MoOI$_4$ adsorbed on Si-terminated t-MoSi$_2$(112) | rev-vdW-DF2 (remark: the surface itself rearranges; some starts fell apart, so it may be short-lived) | shortest interfacial Mo–Si bond, adsorbate Mo to surface Si: 2.52 Å | minimum Mo-Mo bond length between adsorbate and surface: 3.34 Å | shortest interfacial I–Si bond, adsorbate I to surface Si: 2.57 Å | shortest interfacial O–Si bond, adsorbate O to surface Si: 1.68 Å | length of the longest Mo-I bond within the adsorbed species: 3.11 Å | d_Mo–O of the adsorbed species: 1.91 Å